Formula, Space group, Functional, As-site bond length averaged over the 2 nearest neighbours [Å]
monoclinic C6H8As2O4, "P2_1/c, No. 14", r2SCAN+D3(BJ), 1.899
H2TeAsF5, P21, r2SCAN+D3(BJ), 1.514